Computed values

When GeBi2Te4 (R-3m) is measured, the formation enthalpy is -0.169 eV/atom. GeBi2Te4 (#166) was studied in rev-vdW-DF2, where its E_f equals -0.02 eV per atom. Within LDA, CoAg2Al (#156) (FM ordering) (remark: doubtful: it includes the strain energy of another functional's geometry) is found to have an E_f of 0.07 eV per atom. Hf2N (#136) was studied in revPBE, where its E_f equals -1.23 eV per atom. Ta2Nb3C5 (#71) was studied in PBEsol, where its E_f equals -0.66 eV per atom. PtAgCu2 (R-3m) was studied in PET-OMat-S (machine-learned potential), where its E_f equals -0.03 eV per atom. Within MACE-MPA-0 (machine-learned potential), ZrSe2 (#141) is found to have an E_f of -1.19 eV per atom. SnSi3O8 (#25) was studied in PBE, where its E_f equals -2.20 eV per atom. Within PBEsol, ZrHfO4 (#14) (remark: doubtful) is found to have an E_f of -3.48 eV per atom.